According to mBEEF, antimony substituting for selenium (SbSe) in Cu2PdGeSe4 (I-42m) (1 in 16) has a mean density of states in a window of roughly ±0.4 eV centred on EF of 0.498 states/eV per atom.